Calculated properties

Within LDA, AlAs (-3% equibiaxial strain in (001)) is found to have a strain-induced change in total energy of 14.81 meV per atom and an average in-plane stress (σ_xx + σ_yy)/2 (tensile > 0) of -3.634 GPa.
trigonal CdHgTe2 (P3m1) (+2% equibiaxial strain in (0001)) was studied in PET-OMat-S+D3(BJ) (machine-learned potential), where its strain-induced change in total energy equals 6.384 meV per atom and its average in-plane stress (σ_xx + σ_yy)/2 (tensile > 0) equals 1.389 GPa.
tetragonal Si5C2Ge3 (I-4m2) (+3% equibiaxial strain in (001)) was studied in PET-OMAD-S (machine-learned potential), where its strain-induced change in total energy equals 16.60 meV per atom and its average in-plane stress (σ_xx + σ_yy)/2 (tensile > 0) equals 5.170 GPa.
Within MEAM (force field), orthorhombic MnFeNi2 (Imm2) (+1.5% equibiaxial strain in (001), other strain components zero) is found to have a strain-induced change in total energy of 5.758 meV per atom and an average in-plane stress (σ_xx + σ_yy)/2 (tensile > 0) of 5.122 GPa.
Within PBEsol, monoclinic HfZrO4 (Pc) (-1.5% equibiaxial strain in (001)) is found to have a strain-induced change in total energy of 7.782 meV per atom and an average in-plane stress (σ_xx + σ_yy)/2 (tensile > 0) of -7.404 GPa.
Within PBEsol, hexagonal GaP (+3.6% [11-20]/[0001] shear strain) is found to have a strain-induced change in total energy of 3.462 meV per atom and a τ_shear of 1.528 GPa.
monoclinic Na2TiO3 (C2/c) (under uniaxial strain of +0.5% in the [001] direction) was studied in PBEsol, where its strain-induced change in total energy equals 0.159 meV per atom and its tension-positive uniaxial stress equals 0.840 GPa.
Within SevenNet-l3i5 (machine-learned potential), Na2CoGeO4 (Pmn21) (-2% biaxial strain in the (100) plane) is found to have a strain-induced change in total energy of 4.442 meV per atom and an average in-plane stress (σ_xx + σ_yy)/2 (tensile > 0) of -2.593 GPa.